When Cs5RbBr6 [P-3m1, no. 164] is calculated with SevenNet-0 (machine-learned potential), the lowest zone-centre optic mode frequency (negative when imaginary) is 17.71 cm^-1.
We ran GFN1-xTB (tight binding) on CuPt-ordered InGaP2 [R3m] and found that its lowest zone-centre optic mode frequency (negative when imaginary) is 53.80 cm^-1.
When Pd3Bi2Te2 [R-3m, no. 166] is calculated with SevenNet-l3i5 (machine-learned potential), the lowest zone-centre optic mode frequency (negative when imaginary) is -42.13 cm^-1.
We ran SevenNet-0 (machine-learned potential) on InPd6Au [P4/mmm, no. 123] and found that its lowest zone-centre optic mode frequency (negative when imaginary) is 70.60 cm^-1.
When TaNbP2 [P3m1, no. 156] is calculated with PET-OMAD-S (machine-learned potential), the lowest zone-centre optic mode frequency (negative when imaginary) is 61.68 cm^-1.
When Ti2CoPtSi2 [P21/m, no. 11] is calculated with SevenNet-0 (machine-learned potential), the lowest zone-centre optic mode frequency (negative when imaginary) is 80.31 cm^-1.
When AuPb4 [Ccce, no. 68] is calculated with PBEsol, the lowest zone-centre optic mode frequency (negative when imaginary) is 19.68 cm^-1.
We ran PBEsol on LaIrSi3 [I4mm, no. 107] and found that its lowest zone-centre optic mode frequency (negative when imaginary) is 115.7 cm^-1.
We ran SevenNet-0 (machine-learned potential) on PtAgCu2 [C2/m] and found that its lowest zone-centre optic mode frequency (negative when imaginary) is 80.99 cm^-1.
We ran GFN1-xTB (tight binding) on zinc-blende SiGe [F-43m, no. 216] ((110) plane strained biaxially by +2.4%, remaining dimensions unchanged) and found that its lowest zone-centre optic mode frequency (negative when imaginary) is 294.6 cm^-1.
We ran PBEsol on TiSi2 (titanium disilicide) [Immm, no. 71] and found that its lowest zone-centre optic mode frequency (negative when imaginary) is 222.1 cm^-1.
When TiAsCl [P3m1] is calculated with optB88-vdW, the lowest zone-centre optic mode frequency (negative when imaginary) is 123.6 cm^-1.